Calculated properties

According to r²SCAN+rVV10, B3PN2 (Cmcm, #63) has a mass per unit volume of 2.266 g/cc, an average distance from each atom to its closest neighbor of 1.535 Å, a cell length a of 8.236 Å, a lattice parameter b of 4.748 Å, a c-axis lattice parameter of 6.852 Å and a mean interatomic distance between nitrogen and its 3 nearest neighbouring atoms of 1.480 Å.
At the r2SCAN level, Rh3RuZr4 (Amm2, #38) shows a mass per unit volume of 8.980 g/cc, an average distance from each atom to its closest neighbor of 2.712 Å, a cell length a of 4.423 Å, a lattice parameter b of 3.299 Å, a c-axis lattice parameter of 19.63 Å and a mean interatomic distance between rhodium and its 11 nearest neighbouring atoms of 2.927 Å.
According to r2SCAN, AgMoCaSrO6 (Cm, #8) has a mass per unit volume of 5.306 g/cc, an average distance from each atom to its closest neighbor of 2.026 Å, a cell length a of 10.11 Å, a lattice parameter b of 5.528 Å, a c-axis lattice parameter of 5.529 Å and a β (conventional cell) of 120.0 degrees.
At the HSE06 level, HgCu2SiTeS3 (Cm, #8) shows a mass per unit volume of 5.590 g/cc, an average distance from each atom to its closest neighbor of 2.289 Å, a cell length a of 8.045 Å, a lattice parameter b of 7.953 Å, a c-axis lattice parameter of 6.628 Å and a β (conventional cell) of 125.7 degrees.
At the r²SCAN+D3(BJ) level, ordered Sn0.5Ge0.5SSe0.5Te0.5 (P1, #1) shows a mass per unit volume of 5.105 g/cc, an average distance from each atom to its closest neighbor of 2.501 Å, a cell length a of 7.110 Å, a lattice parameter b of 7.211 Å, a c-axis lattice parameter of 7.544 Å and a mean interatomic distance between germanium and its 6 nearest neighbouring atoms of 2.660 Å.
According to PBEsol, ordered Sr3Sn0.5Ge0.5O (Imm2, #44) has a mass per unit volume of 4.804 g/cc, an average distance from each atom to its closest neighbor of 2.695 Å, a cell length a of 7.150 Å, a lattice parameter b of 10.10 Å, a c-axis lattice parameter of 7.168 Å and a mean interatomic distance between germanium and its 12 nearest neighbouring atoms of 3.579 Å.
At the r²SCAN+rVV10 level, ordered MoOI3.5Cl0.5 (P1, #1) shows a mass per unit volume of 5.335 g/cc, an average distance from each atom to its closest neighbor of 2.397 Å, a cell length a of 7.123 Å, a lattice parameter b of 7.172 Å, a c-axis lattice parameter of 7.525 Å and a nearest-neighbor distance averaged over Cl atoms of 2.332 Å.
At the r2SCAN level, Ni8CoFe (P4/m, #83) shows a mass per unit volume of 9.103 g/cc, an average distance from each atom to its closest neighbor of 2.452 Å, a cell length a of 5.517 Å, a c-axis lattice parameter of 3.502 Å, a mean interatomic distance between cobalt and its 12 nearest neighbouring atoms of 2.462 Å and a mean interatomic distance between iron and its 12 nearest neighbouring atoms of 2.474 Å.
According to HSE06, Na5RuO4 (C2/m) has a mass per unit volume of 3.218 g/cc, an average distance from each atom to its closest neighbor of 2.123 Å, a cell length a of 5.486 Å, a lattice parameter b of 10.13 Å, a c-axis lattice parameter of 5.517 Å and a β (conventional cell) of 109.5 degrees.
According to r2SCAN, Ba2Mg2AlGa (Imma) has a mass per unit volume of 3.689 g/cc, an average distance from each atom to its closest neighbor of 3.120 Å, a cell length a of 6.811 Å, a lattice parameter b of 6.844 Å, a c-axis lattice parameter of 16.22 Å and a mean interatomic distance between gallium and its 4 nearest neighbouring atoms of 2.882 Å.
According to PBEsol, PtPd2Co2Fe (Cm, #8) has a mass per unit volume of 12.36 g/cc, an average distance from each atom to its closest neighbor of 2.498 Å, a cell length a of 25.66 Å, a lattice parameter b of 2.666 Å, a c-axis lattice parameter of 4.637 Å and a β (conventional cell) of 99.82 degrees.
According to r²SCAN+rVV10, W4SeS2Te5 (Cm) has a mass per unit volume of 8.913 g/cc, an average distance from each atom to its closest neighbor of 2.550 Å, a cell length a of 28.54 Å, a lattice parameter b of 3.418 Å, a c-axis lattice parameter of 5.906 Å and a β (conventional cell) of 101.2 degrees.
At the r²SCAN+rVV10 level, PdNb2Te6 (C2/m) shows a mass per unit volume of 7.152 g/cc, an average distance from each atom to its closest neighbor of 2.718 Å, a cell length a of 13.72 Å, a lattice parameter b of 3.577 Å, a c-axis lattice parameter of 11.26 Å and a β (conventional cell) of 117.3 degrees.
According to HSE06+D3, NbTa2Se6H3 (Cm, #8) has a mass per unit volume of 7.691 g/cc, an average distance from each atom to its closest neighbor of 2.286 Å, a cell length a of 5.880 Å, a lattice parameter b of 10.18 Å, a c-axis lattice parameter of 7.000 Å and a β (conventional cell) of 106.3 degrees.
According to HSE06, Ag2AuVSe4 (P-42m) has a mass per unit volume of 5.479 g/cc, an average distance from each atom to its closest neighbor of 2.447 Å, a cell length a of 6.297 Å, a c-axis lattice parameter of 5.959 Å, a mean interatomic distance between gold and its 4 nearest neighbouring atoms of 2.552 Å and a mean interatomic distance between silver and its 4 nearest neighbouring atoms of 2.609 Å.
At the HSE06 level, PbGa2O4 (Fd-3m) shows a mass per unit volume of 7.657 g/cc, an average distance from each atom to its closest neighbor of 2.083 Å, a cell length a of 8.931 Å and a mean interatomic distance between gallium and its 6 nearest neighbouring atoms of 2.048 Å.
At the r2SCAN level, Zr4ZnCdO (P-1) shows a mass per unit volume of 7.167 g/cc, an average distance from each atom to its closest neighbor of 2.378 Å, a cell length a of 5.987 Å, a lattice parameter b of 6.728 Å, a c-axis lattice parameter of 6.997 Å and a nearest-neighbor distance averaged over Zn atoms of 2.607 Å.
At the r2SCAN level, Ti15In6Bi2As (Fmmm) shows a mass per unit volume of 7.187 g/cc, an average distance from each atom to its closest neighbor of 2.875 Å, a cell length a of 5.903 Å, a lattice parameter b of 16.81 Å, a c-axis lattice parameter of 17.69 Å and a mean interatomic distance between bismuth and its 12 nearest neighbouring atoms of 2.961 Å.
At the r2SCAN level, Sc2Ti2Ni7Pd5 (I-42m) shows a mass per unit volume of 8.763 g/cc, an average distance from each atom to its closest neighbor of 2.626 Å, a cell length a of 5.316 Å, a c-axis lattice parameter of 15.14 Å, a mean interatomic distance between palladium and its 12 nearest neighbouring atoms of 2.663 Å and a mean interatomic distance between nickel and its 12 nearest neighbouring atoms of 2.666 Å.
At the r2SCAN level, Ga4V8BC3 (R3m, #160) shows a mass per unit volume of 6.394 g/cc, an average distance from each atom to its closest neighbor of 2.187 Å, a cell length a of 5.822 Å, a c-axis lattice parameter of 19.46 Å, a mean interatomic distance between carbon and its 6 nearest neighbouring atoms of 2.018 Å and a mean interatomic distance between boron and its 6 nearest neighbouring atoms of 2.055 Å.
According to r2SCAN, MoInO4 (I41md) has a mass per unit volume of 6.298 g/cc, an average distance from each atom to its closest neighbor of 1.972 Å, a cell length a of 6.718 Å, a c-axis lattice parameter of 6.421 Å and a mean interatomic distance between indium and its 6 nearest neighbouring atoms of 2.157 Å.
According to r2SCAN, Au2AgPd5 (Cmmm, #65) has a mass per unit volume of 13.58 g/cc, an average distance from each atom to its closest neighbor of 2.795 Å, a cell length a of 7.916 Å, a lattice parameter b of 8.075 Å, a c-axis lattice parameter of 3.957 Å and a mean interatomic distance between silver and its 12 nearest neighbouring atoms of 2.825 Å.
At the r2SCAN level, Zn6Ni3FeV2 (I4mm, #107) (remark: doubtful) shows a mass per unit volume of 7.969 g/cc, an average distance from each atom to its closest neighbor of 2.544 Å, a cell length a of 3.708 Å, a c-axis lattice parameter of 22.00 Å, a mean interatomic distance between nickel and its 12 nearest neighbouring atoms of 2.559 Å and a mean interatomic distance between iron and its 12 nearest neighbouring atoms of 2.603 Å.
According to r2SCAN, Ga4ZnLiCo6 (I4/mmm, #139) has a mass per unit volume of 8.616 g/cc, an average distance from each atom to its closest neighbor of 2.426 Å, a cell length a of 4.015 Å, a c-axis lattice parameter of 16.86 Å, a mean interatomic distance between zinc and its 8 nearest neighbouring atoms of 2.460 Å and a mean interatomic distance between lithium and its 8 nearest neighbouring atoms of 2.460 Å.
According to r2SCAN, ordered Sr0.5Ca0.5Mg2Ag4 (P4/mmm, #123) has a mass per unit volume of 6.212 g/cc, an average distance from each atom to its closest neighbor of 2.845 Å, a cell length a of 7.167 Å, a c-axis lattice parameter of 5.661 Å, a mean interatomic distance between calcium and its 20 nearest neighbouring atoms of 3.529 Å and a mean interatomic distance between strontium and its 20 nearest neighbouring atoms of 3.551 Å.
According to r2SCAN, Pd2IrCo3Y8 (Pm, #6) has a mass per unit volume of 6.981 g/cc, an average distance from each atom to its closest neighbor of 2.886 Å, a cell length a of 8.264 Å, a lattice parameter b of 4.774 Å, a c-axis lattice parameter of 8.270 Å and a β (conventional cell) of 109.5 degrees.
According to r2SCAN, Ba2Ga2SnGeSb6 (Pm) has a mass per unit volume of 5.616 g/cc, an average distance from each atom to its closest neighbor of 2.877 Å, a cell length a of 9.281 Å, a lattice parameter b of 4.452 Å, a c-axis lattice parameter of 9.632 Å and a β (conventional cell) of 97.00 degrees.
According to HSE06, Ca2PoTe (P4/mmm, #123) has a mass per unit volume of 5.131 g/cc, an average distance from each atom to its closest neighbor of 3.231 Å, a mean interatomic distance between polonium and its 6 nearest neighbouring atoms of 3.231 Å and a mean interatomic distance between tellurium and its 6 nearest neighbouring atoms of 3.231 Å.
According to r2SCAN, Ni6Pt3PdCo6 (Fmm2, #42) has a mass per unit volume of 12.07 g/cc, an average distance from each atom to its closest neighbor of 2.535 Å, a cell length a of 7.113 Å, a lattice parameter b of 7.426 Å, a c-axis lattice parameter of 14.55 Å and a mean interatomic distance between platinum and its 12 nearest neighbouring atoms of 2.572 Å.
According to r2SCAN, Sn2NiIr7Ge2 (Cm, #8) has a mass per unit volume of 16.41 g/cc, an average distance from each atom to its closest neighbor of 2.546 Å, a cell length a of 12.63 Å, a lattice parameter b of 3.874 Å, a c-axis lattice parameter of 8.557 Å and a β (conventional cell) of 120.2 degrees.
At the HSE06 level, Au4ZnCdSi2Se8 (Pm) shows a mass per unit volume of 6.592 g/cc, an average distance from each atom to its closest neighbor of 2.367 Å, a cell length a of 6.774 Å, a lattice parameter b of 7.927 Å, a c-axis lattice parameter of 7.758 Å and a β (conventional cell) of 90.50 degrees.
At the r2SCAN level, InYN2 (Pmmm, #47) shows a mass per unit volume of 7.037 g/cc, an average distance from each atom to its closest neighbor of 2.363 Å, a cell length a of 3.392 Å, a lattice parameter b of 4.832 Å, a c-axis lattice parameter of 10.01 Å and a mean interatomic distance between indium and its 6 nearest neighbouring atoms of 2.375 Å.